DFT results

crystal & symmetry & system & method & remark & result \\
\hline
Ca$_4$OS$_3$ & Pmn2$_1$, No. 31 & +2.4% shear strain between [100] and [010] & DFT-PBEsol & - & E$_{strain}$ 0.088 meV atom⁻¹; shearing stress 0.045 GPa \\
Y$_2$O$_2$Te & P$\bar{3}$m1, No. 164 & - & hybrid DFT (HSE06) & doubtful & m$_e$* 0.42 m₀ \\
MgCdZn$_5$Se$_7$ & R3m, No. 160 & - & hybrid DFT (HSE06) & - & cell volume per atom 24.4 Å³/atom \\
ZrCr$_2$ & Fd$\bar{3}$m, No. 227 & on the lattice of NbCr2 & DFT-PBEsol & - & magnetization M 0.00 μ_B/atom \\
Sc7InN8 & I4/mmm & - & DFT-PBEsol & doubtful: the gap is so narrow that the bands may be crossed or inverted & theoretical minimum direct band gap 0.139 eV \\
Rb$_4$HCl$_3$ & Cmmm, No. 65 & at 4 GPa & PET-MAD-S 1.6+D3(BJ) (machine-learned potential) & - & cell volume per atom 28.2 Å³/atom \\
Pt$_2$InF$_8$ & C2/m, No. 12 & - & rVV10 & doubtful: two programs disagree under rVV10 & cell volume per atom 14.6 Å³/atom \\
In$_3$Al$_2$NAs$_4$ & R3m, No. 160 & - & PET-MAD-S 1.6 (machine-learned potential) & - & G$_{Hill}$ 32.49 GPa; VRH Young's modulus 84.22 GPa; elastic stiffness c11 115.6 GPa; elastic stiffness c12 45.15 GPa; elastic stiffness c13 40.05 GPa; elastic stiffness c33 139.7 GPa \\
Co2LiSn & Fm-3m & - & PET-OMat-S (machine-learned potential) & - & cell volume per atom 13.2 Å³/atom \\
CsYIn$_2$Br$_5$Cl & P1, No. 1 & - & hybrid DFT (HSE06) & - & formation energy from the elements -1.62 eV atom⁻¹ \\
HfTi$_2$SnC$_4$ & P3m1, No. 156 & - & DFT (r2SCAN) & - & theoretical E$_g$ 1.08 eV \\
Si$_5$C & P$\bar{6}$m2, No. 187 & -1% uniaxial strain along [1-100] & hybrid DFT (HSE06) & - & near-Fermi-level density of states (DOS, window half-width ≈ 0.4 eV) 0.063 states/eV per atom; E$_{strain}$ 0.955 meV atom⁻¹; uniaxial stress (tension positive) -1.862 GPa \\